Q: What does r2SCAN+rVV10 give for a surface Ir atom (bonded to O and 9 Ir, and to Br of the adsorbate; 1.1 Å below the adsorbate-free surface's top heavy atom; one of 3 alike) beside reacted SiBr4 (split into Br2Si (on Ir and O) and 2 × Br (on Ir)) on Ir(111)-(2×2)-O (θ = 1/4, fcc sites) (coverage 0.98 × 10¹⁴ cm⁻²) (remark: other products may be lower)?
A: The bond length Ir-O is 2.06 Å, the shortest bond length Ir-Ir is 2.66 Å, the longest bond length Ir-Ir is 2.82 Å and the bond length Ir-Br (to the adsorbate) is 2.69 Å.